| compound | symmetry | functional | avg. Bader charge (K) [e] | avg. Bader charge (Eu) [e] | avg. Bader charge (Cd) [e] | avg. Bader charge (Sb) [e] |
|---|---|---|---|---|---|---|
| KEu₂Cd₂Sb₃ | Pnma | r²SCAN+rVV10 | 0.75 | 1.32 | 0.13 | -1.22 |